Simulation summary

compound & system & functional & W-C distance (breaking bond) [Å] & W-C Mayer bond order (breaking bond) & H-O distance (breaking bond) [Å] & H-O Mayer bond order (breaking bond) & W-O distance (forming bond) [Å] & W-O Mayer bond order (forming bond) \\
\hline
gas-phase TS for protolytic formation of W(CH$_3$O)(CH$_3$)$_5$ from W(CH$_3$)$_6$ and CH$_3$OH with release of CH$_4$ & singlet path & ωB97X-D3(BJ) & 2.46 & 0.61 & 1.22 & 0.43 & 2.21 & 0.49 \\